First-principles data

perovskite CaTiO3 with 2 K for Ca and 2 Nb for Ti in 8 formula units, one quasi-random cell, stress-free, space group Cc, pseudocubic axes a ≤ b ≤ c; PBEsol on r²SCAN+rVV10 geometries (remark: not checked against measurements); mean Born effective charge of O along a -3.08 e; mean Born effective charge of O along b -3.08 e; mean Born effective charge of O along c -2.79 e
hydroxylated MgO(111) with 13.1 bridging OH per nm², etch step *Mg + *OH + HCl(g) + H2O(g) → *Mg-Cl + H2O(g) + H2O(g) (HCl turning OH into H2O, with H2O as the proton's relay), lateral cell size: 0.91 nm²; r²SCAN+rVV10; highest occupied level of the slab (before the step, relative to vacuum) -3.82 eV; lowest unoccupied level of the slab (before the step, relative to vacuum) -0.60 eV; highest occupied level of the slab (after the step, with any gaseous product gone, relative to vacuum) -4.76 eV; lowest unoccupied level of the slab (after the step, with any gaseous product gone, relative to vacuum) -1.48 eV
ordered In0.25Al0.75As (P-43m, No. 215), Cd at the Al position, ordered alloy, under the most favorable growth conditions for the defect, Δμ_Cd = -0.23 eV and Δμ_Al = -1.15 eV relative to the elemental phases; r²SCAN with HSE06 band edges (remark: not checked against measurements); formation energy with Fermi level at valence band top (charge 0) 1.01 eV; formation energy with Fermi level at valence band top (charge -1) 1.20 eV; formation energy with Fermi level in mid gap 0.12 eV
NbAl3 (niobium trialuminide) (I4/mmm, No. 139), Fe diffusion by exchange with a vacancy, substitutional on the Al site, paired with V_Al; PBEsol on r²SCAN geometries (remark: the same calculation in r2SCAN missed its lab check); activation energy of diffusion at a fixed vacancy concentration 1.13 eV
outward phosphorus transport at the (100)-oriented palladium surface, initial state: most stable subsurface site down to 2.15 Å, final state: most stable surface site, 1.6 P atoms nm⁻²; rev-vdW-DF2 (remark: not checked against measurements; a host atom moved far off its site; metastable, as a structure with a displaced host atom lies lower; the highest saddle was missed, so the barrier is only a lower bound; a lower minimum on the inner side makes the barrier from there higher; the saddle leads to a state with a displaced host atom); rate prefactor (300 °C) 6.4e+12 s⁻¹
substrate-free ZrO2 film with a thickness of 6 cation layers, cut parallel to the (001) plane of the polar Pca21 crystal, polar axis: c, positive face: 1 × (O → N) per cell, negative face: 1 × (O → F) per cell, cell area: 27 Å²; LDA on r²SCAN+rVV10 geometries (remark: not checked against measurements; rough, as the bare film leaves this phase); energy change from the bare film (per pair of charges put on the faces, taking up HF and NH3 and giving off H2O, negative if favorable) 1.835 eV
a 3-atom Fe cluster on Ir(111), lowest form found, unreacted with the surface; r²SCAN+rVV10 (remark: this method missed its lab check); binding energy per atom against isolated adatoms (positive if bound) 0.07 eV; energy to detach one atom as an isolated adatom 0.20 eV; energy per atom relative to the bulk metal 0.30 eV; binding energy per atom against free atoms (positive if bound) 4.58 eV
β-silicon nitride, Hf at the Si position, charge state -2, free-carrier scattering neglected, directionally averaged; PBEsol (partly with r²SCAN force constants) + T-matrix and Boltzmann transport (remark: the same calculation in r2SCAN missed its lab check on dopants that give free carriers; the defect's scattering is probably a little low; this method makes the pure crystal's conductivity far too high); lattice thermal conductivity at 300 K (1e17 defects/cm³) 162 W/(m K); lattice thermal conductivity at 300 K (1e18 defects/cm³) 151 W/(m K); lattice thermal conductivity at 300 K (1e19 defects/cm³) 104 W/(m K); lattice thermal conductivity at 300 K (1e20 defects/cm³) 40.9 W/(m K)
wurtzite gallium nitride, defect pair of Al at the Ga position and Li at the Ga position, spin state with total moment 1 μB for defect charge -1 and 0 μB for defect charge -2; r2SCAN (remark: such barriers missed their lab check, and real ones can be far lower); classical capture barrier from the configuration-coordinate curves (electron capture at charge -1) 0.35 eV
clean GaAs(001)-c(4×4)α, reaction Sb(CH3)3(g) → Sb(CH3)2* + CH3* (dissociative adsorption; Sb(CH3)2 goes to the Ga atom and CH3 to the As atom) at the two atoms of one dimer (bare Ga and bare As), the dimer is the middle one of its block, 1.28 nm² cell; transition-state theory on r²SCAN+rVV10 (remark: this method missed its lab check on barriers; a lower path may exist); log10 of the rate of crossing the barrier in s⁻¹ (from the gas at 1 Torr, per free site, 400 °C) -4.3; log10 of the rate of crossing the barrier in s⁻¹ (from the gas at 1 Torr, per free site, 550 °C) -2.8; log10 of the rate of crossing the barrier in s⁻¹ (from the gas at 1 Torr, per free site, 700 °C) -1.7; log10 of the rate constant of crossing the barrier in s⁻¹ (from the adsorbed state, 400 °C) -0.7; log10 of the rate constant of crossing the barrier in s⁻¹ (from the adsorbed state, 550 °C) 2.3; log10 of the rate constant of crossing the barrier in s⁻¹ (from the adsorbed state, 700 °C) 4.3
gas-phase oxidative addition Rh(MeCp) + CH3OH → RhH(CH3O)(MeCp); ωB97X-D3(BJ); Hirshfeld charge on the Rh in the product 0.34 e
short-circuited Ru(0001)/Pca2_1-Hf0.5Zr0.5O2(111)/Ru(0001) heterostructure, 6 cation planes thick, ordered alloy, hcp Ru strained to fit the film, abrupt single-domain model, polarization counted from cubic fluorite, with Sc in place of all the outermost cations and 1/2 O removed for each outermost cation at its top interface, polarized away from the top interface; TASK on r²SCAN+rVV10 geometries (remark: not checked against measurements); out-of-plane electric field in the film (negative if it opposes the polarization) -1.3 MV/cm
reaction Ru(cymene)(chd)* + O* → Ru(chd)* + cyclo[C(CH(CH3)2)CH(O)CHC(CH3)CHCH]* on Ru(0001) precovered with 5.0 O per nm², 1.59 nm² cell, chd: 1,3-cyclohexadiene, cymene: p-cymene; harmonic transition-state theory on rev-vdW-DF2 (remark: this method missed its lab check on clean surfaces' barriers; only an estimate, as no saddle converged; may be too fast, as any rise to the separated fragments isn't counted); log10 of the forward rate constant in s⁻¹ (200 °C, per site at unit coverages) -4.9; log10 of the forward rate constant in s⁻¹ (300 °C, per site at unit coverages) -1.9; log10 of the forward rate constant in s⁻¹ (400 °C, per site at unit coverages) 0.2
a-In-Ga-O (cation ratio In:Ga = 1:5), O atom (neighbours Ga at 1.81 Å (which has 4 O), Ga at 1.82 Å (4 O)), undefected host, quenched structure no. 8, broadening width 1 eV, energies corrected to reproduce the experimental peak in ZnO; LAK with a full core hole on r²SCAN geometries (remark: such values missed their lab check; a learned potential made the glass); peak energy of the O K-edge absorption (5th of 5 peaks) 544.6 eV
a-InGaZnO4 (low density, 5.24 g/cc), Zn atom (with a share of the trapped electrons; neighbours O at 1.94, 1.97 and 2.12 Å; nearest metal Ga at 2.47 Å; 1.73 Å from the defect) at an O vacancy holding one H (charge -1; as H on metal; the missing O was bonded to 1 In, 1 Ga and 1 Zn; nearest metals Ga at 1.5 Å, Zn at 1.7 Å, In at 2.3 Å, Zn at 3.0 Å and Zn at 3.3 Å); HSE06 on r²SCAN geometries (remark: such values missed their lab check; a learned potential made the glass; it may ionize in a larger cell; metals trap two of the electrons, and in HSE06 such forms are almost never as stable as charge +1); quadrupole coupling C_Q of ⁶⁷Zn -19.9 MHz; field-gradient asymmetry η 0.74
trisilylamine adsorbed on a free monolayer of WSe2, molecular adsorbate, areal density 0.66 nm⁻²; HSE06-D3//r²SCAN+rVV10 (remark: not checked against measurements); adsorption energy (negative if bound) -0.86 eV
H-capped 4H-SiC(000-1) with 12.2 H per nm² swapped for Br (one H on every top C before exchange), in-plane supercell area: 0.98 nm2; r²SCAN+rVV10 (remark: a rebuilt layer, which a real surface needn't reach; on the hexagonally stacked one of this polytype's two terraces); number of broken back bonds in the cell 12
α-alumina, defect pair of Hf at the Al position and Hf at the Al position, charge 0, spin 1, about Ci symmetry, nucleus: Al with 6 O at 1.84 to 2.01 Å, 3.57 Å from the atom with the most spin, mean of 2 alike; DD-PBE0 on HSE06 geometries (remark: the ground state is unsure); quadrupole coupling eQVzz/h of ²⁷Al -4.84 MHz; net spin on the atom (in its Voronoi cell) 0.003 electrons
gaseous Co(CO)(NO)(PMe3), name: carbonyl(nitrosyl)(trimethylphosphine)cobalt; ωB97M-V//ωB97X-D3(BJ) (remark: spin-contaminated); Co 3d share of the extra electron's orbital in the relaxed anion 87 %; Co 4s share of the extra electron's orbital in the relaxed anion 10 %; root-mean-square radius of the extra electron's orbital in the relaxed anion 1.0 Å
rutile germanium dioxide (P4_2/mnm, No. 136), defect pair of N at the O position and N at the O position, charge -1, spin 1/2, about C1 symmetry, nucleus: O with 3 Ge at 1.87 to 1.93 Å, 2.68 Å from the atom with the most spin; PBEsol on HSE06 geometries; isotropic ¹⁷O hyperfine coupling a -4.82 MHz; axial ¹⁷O hyperfine coupling b (A∥ = a + 2b) -3.75 MHz; quadrupole coupling eQVzz/h of ¹⁷O 7.47 MHz; net spin on the atom (in its Voronoi cell) 0.022 electrons
gas-phase dissociative ionization e⁻ + As(OH)(OiPr)2 → As(OH)(OiPr)⁺ + OiPr + 2 e⁻; PBE0-D3(BJ)//ωB97X-D3(BJ) (remark: not checked against measurements); thermochemical threshold energy at 0 K 10.30 eV
a-Ga-Zn-O (cation ratio Ga:Zn = 2:1), O atom (bonded to 2 Ga and 1 Zn; 3.07 Å from the defect) at an O vacancy holding one H (charge +1; as H on metal; the missing O was bonded to 3 Ga; nearest metals Ga at 1.6 Å, Ga at 2.2 Å, Ga at 2.7 Å, Zn at 3.2 Å and Ga at 3.5 Å); r2SCAN (remark: such values missed their lab check; a learned potential made the glass); quadrupole coupling C_Q of ¹⁷O 5.11 MHz; field-gradient asymmetry η 0.68
gaseous SnCl4(NH3), name: amminetetrachlorotin; CCSD(T)//ωB97X-D3(BJ) (remark: not checked against measurements); vertical ionization energy 11.07 eV; adiabatic ionization energy 10.10 eV; vertical electron affinity 0.87 eV; adiabatic electron affinity 2.01 eV; anion vertical detachment energy 3.63 eV
rock salt AlN with Mg on 37.5% of the cation sites and Mo on 12.5% of the cation sites, stress-free, one quasi-random Al24Mg18Mo6N48 cell; PBEsol (remark: the same calculation in HSE06 missed its lab check); theoretical band gap (counting any defect levels) 0.57 eV